First-principles data

Q: What does rev-vdW-DF2 give for Ir(C2H4)2(acac) adsorbed on Ir(211) precovered with 5.5 H per nm² (1.82 nm² cell, acac: acetylacetonate)?
A: The longest C-O bond length within the adsorbate is 1.40 Å.